Computed values

r2SCAN run on cubic lanthanum oxyfluoride [F-43m] finished: calculated smallest direct band-gap energy E_g,dir = 5.37 eV
r2SCAN+rVV10 run on NpBi2K3Te6 [C2/m] finished: electric field gradient V_zz at Bi = -4.55 ×10²¹ V/m², η of the EFG at Bi = 0.02, absolute value of the nuclear quadrupole coupling constant of bismuth = 46.4 MHz, highest nuclear quadrupole resonance frequency of bismuth = 7.74 MHz